compound; case; method; remark; sole stable charge state within the Si0.75Ge0.25 band gap [e]
SiO2/Si0.75Ge0.25(001) strained to Si; Si dangling bond (backed by two Si and one Ge, a model of the Pb1 centre) with As in place of the Si near the interface, 1.0 angstroms inside the Si0.75Ge0.25 from interface 1; hybrid DFT (HSE06); "one site in one model; shallow levels aren't counted"; 0.00
In on Si's site near the interface of pseudomorphic Si0.75Ge0.25 on Si(001); 3.4 Å on the silicon side of interface no. 1; hybrid DFT (HSE06); "one site in one model; shallow levels aren't counted"; -1